Simulation summary

When tetragonal FeCo4Sn5 (P4/mmm) is calculated with SevenNet-l3i5 (machine-learned potential), the bulk modulus is 104 GPa.

We ran MACE-MPA-0 (machine-learned potential) on tetragonal FePdMg2N (P4/mmm) and found that its bulk modulus is 97 GPa.